Crystal  Case  Functional  Remark  q for all E_F within the Ge band gap [e]
oxygen vacancy (V_O) in the vicinity of the HfO2/Ge(001) interface  1.2 Å into the amorphous HfO2 from interface 1, the upper (001) face of Ge against HfO2, at a site bonded to 1 Ge + 1 Hf  TASK  one site in one model; shallow levels aren't counted; includes a wider rearrangement of the stack; the defect moves or rebonds away from this site; a lower structure may be missing  2
regular Ge-Ge bond near the nitrogen-incorporated GeO2/Ge(001) interface  a-GeO2 side, 0.1 Å from interface 2, local coordination 3 Ge + 1 O  DFT (r2SCAN)  one site in one model; shallow levels aren't counted  0.00